First-principles data

| compound | symmetry | functional | remark | energy of mixing ΔE_mix (reference states: SiC and SiGe, both in space group F-43m) [meV per atom] |
|---|---|---|---|---|
| Si2GeC | P-4m2 | PET-OMat-S (machine-learned potential) | doubtful: the cell and its end members may not have kept one structure | 407.2 |
| Si4Ge3C | P-43m | DFT (PBE) | doubtful: it includes the strain energy of another functional's geometry | 261.2 |